First-principles data

## amorphous Ga-Zn oxide (Ga:Zn = 5:1), O atom (bonded to 3 Ga; 3.54 Å from the defect) at an O vacancy with one H 2.1 Å away (charge -1; as H on metal; the missing O was bonded to 3 Ga; the metals nearest to the vacant site are Ga at 1.5 Å, Ga at 1.6 Å, Ga at 2.1 Å, Ga at 3.2 Å and Zn at 3.3 Å)
r2SCAN results
remark: such values missed their lab check; a learned potential made the glass; metals trap two of the electrons
electric quadrupole coupling constant C_Q of the O-17 nucleus: 5.56 MHz
quadrupolar asymmetry: 0.45

## Ta2N (P-3m1), free-standing 0.7 nm thick (01-11) film, 9 atomic layers, both faces Ta-terminated and cut 0.18 Å above the next N layer
RPBE on rescaled r²SCAN geometries results
remark: this method missed its lab check on elements' work functions
work function: 3.64 eV

## Al2O3 on Ga-terminated GaSb(001), O atom (bonded to 2 Al at 1.71 to 1.74 Å with an angle of 123°; 0.3 Å into the amorphous Al2O3 from the interface) in a stack
HSE06 ΔSCF results
remark: atoms' shifts narrowly missed their lab check; one small model of the interface
ΔBE(O 1s) vs. the amorphous Al2O3 interior mean: -1.95 eV

## 4H-SiC, point defect Os_Si, 4H polytype, charge +2, spin 1, on the quasi-cubic site of Si, about C3v symmetry, nucleus: C with 4 Si at 1.88 to 1.92 Å, 3.1 Å from the atom with the most spin
HSE06 results
isotropic HFCC for ¹³C: -1.76 MHz
b(¹³C) (where A∥ = a + 2b): 0.44 MHz
Voronoi atomic spin population ρ: -0.004 electrons
s-orbital spin population in the atom's PAW sphere: -0.001 electrons
p-orbital spin population in the atom's PAW sphere: -0.003 electrons

## (2×1)-reconstructed Ge(100) surface with each dimer atom capped by a single H, band of the C-C stretch of CH3 bonded to C (mixed with the rock of CH3 bonded to C; the higher in wavenumber of 2 such; one mode per cell) at the reacting site after the step Ge-H* + Hf(NEtMe)4 → Ge-Hf(NEtMe)3* + HNEtMe, slab model with a cell area of 1.3 nm²
PBEsol results
remark: not checked against measurements; the product may have lower forms; rough, from few k-points
in-plane infrared intensity I_x + I_y per cell: 1.7 km/mol

## a-InGaZnO (In:Ga:Zn = 3:1:1), Zn atom (with a share of the trapped electrons; neighbours O at 1.91, 1.97 and 2.05 Å; nearest metal In at 2.52 Å; 4.36 Å from the defect) at interstitial H (charge -1; as a hydroxyl; nearest metals In at 2.4 Å, In at 2.7 Å, In at 2.7 Å, In at 3.0 Å and Ga at 3.2 Å)
LAK on r²SCAN geometries results
remark: such values missed their lab check; a learned potential made the glass; the structure isn't a minimum in HSE06; it may ionize in a larger cell; metals trap two of the electrons, and in HSE06 such forms are almost never as stable as charge +1
⁶⁷Zn quadrupole coupling constant (C_Q): -17.2 MHz
quadrupolar asymmetry: 0.54

## a-InGaZnO (In:Ga:Zn = 3:1:2), Ga atom (bonded to 5 O; 3.90 Å from the defect) at an O vacancy with one H 3.3 Å away (charge -1; as H on metal; the missing O was bonded to 3 In and 1 Zn; the metals nearest to the vacant site are In at 1.7 Å, In at 2.1 Å, In at 2.5 Å, In at 2.7 Å and Zn at 3.7 Å)
r2SCAN results
remark: such values missed their lab check; a learned potential made the glass; it may ionize in a larger cell; metals trap two of the electrons, and in HSE06 such forms are almost never as stable as charge +1
⁷¹Ga quadrupole coupling constant (C_Q): -20.0 MHz
quadrupolar asymmetry: 0.81

## unsupported (100) nanosheet comprising 6 cationic layers of orthorhombic Pca21-ZrO2, c is the polar axis, 1×2 cell, bare, 1 Be substituting Zr plus 1 missing O per 51 Å² cell, in the film's middle layers
LDA on r²SCAN+rVV10 geometries results
remark: not checked against measurements; the doped film is only metastable; includes a rearrangement of a face
dopant solution energy per Be atom, wurtzite BeO consumed and monoclinic ZrO2 released: 2.290 eV per Be
vacuum-level step change abs(ΔE_vac(doped) − ΔE_vac(undoped)): 0.19 eV

## transition state of the gas-phase abstraction Rh(MeCp)(chd) + F → Rh(cyclo[C(CH2)CHCHCHCH])(chd) + HF, doublet path; chd: 1,3-cyclohexadiene
ωB97X-D3(BJ) results
imaginary frequency ν‡ (absolute value): 1356 cm-1
bond length d_Rh–F of the additional bond between the two reacting species: 2.61 Å
bond order (Mayer) of the additional Rh···F bonding interaction between the reactants: 0.20
net Hirshfeld charge on the first reactant moiety: 0.30 e
net spin population on the first reactant fragment: 0.90

## amorphous In-Ga-O with In:Ga = 3:1, O atom (bonded to 3 In; 2.62 Å from the defect) at an O vacancy (charge 0; the missing O was bonded to 2 In and 2 Ga; nearest metals Ga at 1.7 Å, In at 2.3 Å, Ga at 2.4 Å, In at 2.5 Å and Ga at 3.5 Å)
HSE06 on r²SCAN geometries results
remark: such values missed their lab check; a learned potential made the glass; the structure isn't a minimum in HSE06; it may ionize in a larger cell
electric quadrupole coupling constant C_Q of the O-17 nucleus: 4.80 MHz

## amorphous SiO2 surface at a coverage of 4.1 OH per nm², C atom (in C2H5OSb; bonded to 2 H, O and C) of the adsorbed product of the step O-H* + O-Sb(OEt)2* → (O)2Sb(OEt)* + EtOH (earlier: Sb(OEt)3 binds at O-H and loses OEt as EtOH), θ = 0.69 nm⁻²
r²SCAN ΔSCF on r²SCAN+rVV10 geometries results
remark: not checked against measurements; one small patch, and a learned potential made the glass; the surface is metastable, as it has a lower form; the product may have lower forms; less sure, as electrons probably drifted into a level that the hole pulls down
core-level C 1s binding-energy shift (relative to C bonded to 2 H, O and C in gaseous Sb(OEt)3): -0.08 eV
final-state (screening) part of the C 1s shift (relative to C bonded to 2 H, O and C in gaseous Sb(OEt)3): -0.48 eV

## F atom transfer from adsorbed AlClF2 to the Al-terminated Ni2Al3(10-11) surface, leaving AlClF*
harmonic transition-state theory on r²SCAN+rVV10//rev-vdW-DF2 results
remark: the same calculation in rev-vdW-DF2 missed its lab check on barriers
log10 of the forward rate constant in s⁻¹ at 200 °C: 6.5
log10 of the forward rate constant in s⁻¹ at 300 °C: 7.7
log10 of the forward rate constant in s⁻¹ at 400 °C: 8.6
log10 of the backward rate constant in site⁻¹ s⁻¹ at 300 °C and unit coverages: 11.0
log10 of the probability of reaction per surface impingement from the gas at 300 °C: 0.0

## Si2CN4 (Aea2), point defect Sn_C
r²SCAN with HSE06 band edges results
remark: such peaks were too low in GaN
peak emission energy E_em for electron capture at charge 0 (if radiative): 1.55 eV

## InP (F-43m), N on P's site at the P core of the 30° Shockley partial, Burgers vector 1/6⟨112⟩, line along ⟨110⟩, glide plane (111), core structure: glide set, with its core atoms paired along the line, one defect per 16.7 Å of line
dielectric-dependent r²SCAN hybrid on r²SCAN geometries results
remark: the same calculation in r2SCAN missed its lab check in Si
defect–dislocation binding energy for q = 0, positive for attraction: 0.52 eV

## GaSb-I, V_Sb–H_i pair, charge +2, C3v symmetry, local vibrational mode: the 2nd highest of 2, a bend or wag of H across its bond to Ga, 2-fold degenerate
r2SCAN results
harmonic frequency shift on replacing the defect's hydrogen with deuterium: -140.4 cm-1
harmonic isotopic frequency ratio ω_H/ω_D (D substituted for the H atom of the defect): 1.399

## the reaction H2* → 2 H* on Ru(10-15) precovered with 2.4 Me-amd per nm², 1.69 nm² cell, Me-amd: N,N'-dimethylacetamidinate
harmonic transition-state theory on RPBE//rev-vdW-DF2 results
log10 of the backward rate constant in site⁻¹ s⁻¹ at 300 °C and unit coverages: 1.6

## a-InGaZnO (In:Ga:Zn = 2:1:3), Zn atom (bonded to 4 O; 3.73 Å from the defect) (the higher in coupling of 2 such) at interstitial H (charge -1; as H on metal; nearest metals Ga at 1.6 Å, In at 1.9 Å, Zn at 2.7 Å, Zn at 3.0 Å and Ga at 3.2 Å)
HSE06 on r²SCAN geometries results
remark: such values missed their lab check; a learned potential made the glass; usually not the lowest form at this charge
⁶⁷Zn quadrupole coupling constant (C_Q): 24.2 MHz

## dissociation of adsorbed Al(CH3)2Cl into Al(CH3)2* and Cl* on the Al/Sc-terminated (111) surface of Al3Sc at a Cp precoverage of 3.0 nm⁻², periodic surface cell of 2.03 square nanometres
harmonic transition-state theory on rev-vdW-DF2 results
remark: this method missed its lab check on clean surfaces' barriers; the saddle has no imaginary mode on a rigid slab; the surface itself rearranges; may include a further rebuilding of the surface; may be too fast, as any rise to the separated fragments isn't counted
log10 γ (reaction probability per gas-phase collision with the surface, no blocking by the layer, 300 °C): -1.7

## NH2/NH-terminated β-Si3N4(0001) with 6.0 NH2 nm⁻² and 6.0 NH nm⁻², N atom (in a molecule with no bond to the surface; bonded to 2 C and Mo; accepting an H bond from N; one of 2 alike) of intact adsorbed Mo(NtBu)2(NMe2)2, θ = 0.67 nm⁻²
r²SCAN+rVV10 results
min. N-C bond distance: 1.45 Å
maximum N–C bond length: 1.46 Å
d(N–Mo): 1.98 Å
H···A contact length of the accepted hydrogen bond (D = N): 2.30 Å
vertical distance above the highest heavy atom of the adsorbate-free surface: 3.0 Å

## a-InGaZnO (In:Ga:Zn = 4:1:1), O atom (neighbours Zn at 1.97 Å (which has 5 O), Ga at 1.97 Å (4 O), In at 2.19 Å (3 O), In at 2.22 Å (6 O); 3.6 Å from the defect) at an O vacancy (charge 0; the missing O was bonded to 3 In; nearest metals In at 1.5 Å, In at 2.3 Å, In at 2.8 Å, In at 3.8 Å and In at 3.9 Å), smeared by 1 eV, energy axis anchored to the peak position measured for ZnO
r²SCAN with half a core hole results
remark: such values missed their lab check; a learned potential made the glass; includes a lasting rearrangement of the glass
O K-edge absorption threshold (taken at a cross-section of 0.25 Mb): 532.01 eV
absorption-weighted mean photon energy ⟨E⟩ at the O K edge from 528 to 548 eV: 538.79 eV
position of the 1st of 3 absorption peaks at the O K edge: 534.3 eV
energy position of oxygen K-edge XANES peak 2 of 3: 538.2 eV
O K-edge XANES peak position (peak 3 of 3): 542.5 eV

## monoclinic ZrO2 (P21/c), point defect Sn_Zr, charge -1, spin 1/2, about C1 symmetry, nucleus: O with 3 Zr at 2.13 to 2.21 Å and 1 Sn at 2.32 Å, 2.32 Å from the atom with the most spin
DD-PBE0 on HSE06 geometries results
remark: this charge is never the stable one
isotropic hyperfine parameter a for ¹⁷O: -98.4 MHz
¹⁷O dipolar hyperfine coupling T (A∥ = a_iso + 2T): -11.1 MHz
¹⁷O NQCC: -1.05 MHz
Voronoi atomic spin population ρ: 0.089 electrons

## monoclinic HfO2, Sn_Hf–Cu_i pair, charge 0, spin 1/2, about C1 symmetry, nucleus: O with 3 Hf at 2.12 to 2.26 Å and 1 Sn at 2.21 Å, 2.21 Å from the atom with the most spin
HSE06 results
remark: this charge is never the stable one
smallest-magnitude principal value of the ¹⁷O hyperfine tensor: -51.8 MHz
¹⁷O A-tensor eigenvalue of intermediate magnitude: -52.1 MHz
¹⁷O HFC principal value A_ii (greatest in magnitude): -73.3 MHz
core correction A_1c to the ¹⁷O Fermi-contact hyperfine coupling: 4.89 MHz

## monoclinic (P21/c) Hf0.5Zr0.5O2 with Al on 3.12% of the cation sites and P on 3.12% of the cation sites, stress-free, one quasi-random Hf15Zr15AlPO64 cell
LDA results
remark: not checked against measurements
shortest cell edge in the pseudocubic setting: 5.090 Å
length of the middle pseudocubic axis: 5.091 Å
longest pseudocubic axis: 5.277 Å

## β-Ga2O3(010), hydroxylated, terminal OH 5.8 nm⁻², bridging OH 5.8 nm⁻², reaction O-H* + O-ZnEt* → (O)2Zn* + C2H6 (later ligand exchange; following O-H* + ZnEt2 → O-ZnEt* + C2H6; the grafted Zn is bonded to one O and two OH of the surface), 1.37 nm² simulation cell
rev-vdW-DF2//r²SCAN+rVV10 results
remark: not checked against measurements
ΔE to the non-interacting products (reaction energy): -0.03 eV
reaction energy, final state = products on the surface before desorption: -0.30 eV
E_des (product): 0.27 eV